First-principles data

| crystal | symmetry | case | method | thermoelectric power at 600 K and a carrier density of 1e+18 cm⁻³ [μV K⁻¹] | thermoelectric power at 600 K and a carrier density of 1e+19 cm⁻³ [μV K⁻¹] | thermoelectric power at 600 K and a carrier density of 1e+20 cm⁻³ [μV K⁻¹] | thermoelectric power at 600 K and a carrier density of 1e+21 cm⁻³ [μV K⁻¹] |
|---|---|---|---|---|---|---|---|
| As₂Se₂S | C2/m, #12 | electron carriers | HSE06+SOC | -507 | -311 | -135 | -52 |
| YSbSe₃ | P2₁/m, #11 | p-type conduction | HSE06+SOC | 556 | 359 | 173 | 55 |